First-principles data

compound; symmetry; system; method; result
ScInN₂; P4/mmm; -2% uniaxial strain along [110]; PBEsol; wavenumber of the lowest-lying optical phonon at the Brillouin zone centre (negative if imaginary) 139.8 cm-1
HfZr3O8; R-3m; -; SevenNet-0 (machine-learned potential); wavenumber of the lowest-lying optical phonon at the Brillouin zone centre (negative if imaginary) 77.53 cm-1
Zn2NCl; P3m1; +3% biaxial strain in the (0001) plane, other dimensions held; PBE+D3(BJ); wavenumber of the lowest-lying optical phonon at the Brillouin zone centre (negative if imaginary) 69.18 cm-1
PbSi₇C₈; Pm; -; r2SCAN; "wavenumber of the lowest-lying optical phonon at the Brillouin zone centre (negative if imaginary) 95.54 cm-1; average electronic part of the relative permittivity 7.414; static refractive index n(0) averaged over directions 2.723"
TiHfCN; P4/mmm; -2% biaxial strain in the (001) plane; PBE; wavenumber of the lowest-lying optical phonon at the Brillouin zone centre (negative if imaginary) 225.3 cm-1
SnGeO₄; Cmmm; -; rev-vdW-DF2; wavenumber of the lowest-lying optical phonon at the Brillouin zone centre (negative if imaginary) 91.10 cm-1
Mg4GeSnO8; P2/m; -; PBEsol; "wavenumber of the lowest-lying optical phonon at the Brillouin zone centre (negative if imaginary) 123.8 cm-1; average electronic part of the relative permittivity 3.549; static refractive index n(0) averaged over directions 1.884"
cesium magnesium fluoride (CsMgF₃); Pm3̄m; -; r²SCAN+D3(BJ)-ATM; "wavenumber of the lowest-lying optical phonon at the Brillouin zone centre (negative if imaginary) 161.5 cm-1; average electronic part of the relative permittivity 2.380; static refractive index n(0) averaged over directions 1.543; optical anisotropy Δn (ne − no) 0.000"
WTeSe; -; ultrathin sheet; MACE-MPA-0 (machine-learned potential); wavenumber of the lowest-lying optical phonon at the Brillouin zone centre (negative if imaginary) -78.03 cm-1
Fe3MnPt3Ni5; Pmmm; -; MACE-MPA-0 (machine-learned potential); wavenumber of the lowest-lying optical phonon at the Brillouin zone centre (negative if imaginary) 74.86 cm-1
CoNiAs₂; P3̄m1; -; PBE; wavenumber of the lowest-lying optical phonon at the Brillouin zone centre (negative if imaginary) 115.6 cm-1
InGaP2; P3m1; -0.8% biaxial strain in the (0001) plane; PET-OMat-S (machine-learned potential); wavenumber of the lowest-lying optical phonon at the Brillouin zone centre (negative if imaginary) 59.29 cm-1
In₅Sb₄As; R3m; -; PET-MAD-S 1.6 (machine-learned potential); wavenumber of the lowest-lying optical phonon at the Brillouin zone centre (negative if imaginary) 26.99 cm-1
Zn₂AsBr; R3m; -; PET-OMAD-S (machine-learned potential); wavenumber of the lowest-lying optical phonon at the Brillouin zone centre (negative if imaginary) 38.58 cm-1
AuGaSeTe; P4/mmm; -; r2SCAN; wavenumber of the lowest-lying optical phonon at the Brillouin zone centre (negative if imaginary) -75.04 cm-1
In₂TiMoO₆; P4/mmm; -; MACE-MPA-0 (machine-learned potential); wavenumber of the lowest-lying optical phonon at the Brillouin zone centre (negative if imaginary) -203.5 cm-1